First-principles data

crystal, symmetry, system, theory, result
ZnGaSnSb₃, Imm2, -, r2SCAN+rVV10, D_calc 5.66 g/cm^3; energy relative to competing phases 32 meV atom⁻¹; cohesive energy per atom 2.85 eV/atom
La₁₀C₂O₃N₅, C2/m, (102) slab, r2SCAN+rVV10, E_surf 0.87 J/m2
Tc₂NiRu, Cmcm, -, DFT-r2SCAN, modulus of rigidity (G) 155 GPa; E-modulus 400 GPa
MgHfAs2, Pnnm, -, DFT-r2SCAN, net spin moment 0.00 μ_B/atom
NaSrSc2Zn6, R3m, -, r2SCAN+rVV10, formation energy -0.27 eV/atom
Al₂VO₄, P4₁22, Vac_V⁰, r2SCAN+U with the RPA's correction, V vacancy formation energy with RPA correction 0.21 eV
Cs2MgCdF6, Fm-3m, -, DFT-r2SCAN, D_calc 5.33 g/cm^3; energy relative to competing phases 10 meV atom⁻¹; cohesive energy per atom 4.05 eV/atom
MgCo2O4, Fd-3m, -, r2SCAN+U, net spin moment 0.00 μ_B/atom
Ca₅Y₂O₈, C2/m, -, DFT-r2SCAN, compression modulus 108 GPa
FeTi₃O₈, Immm, "element: O, face: (1 0 0)", r2SCAN+U, energy to create one oxygen vacancy on a crystal facet -0.73 eV
Mn₂BiTe, P6̄m2, -, DFT-r2SCAN, formation energy -0.23 eV/atom
Rh₅AlAs₂, Pbam, spin polarization neglected, r2SCAN+rVV10, formation energy -0.44 eV/atom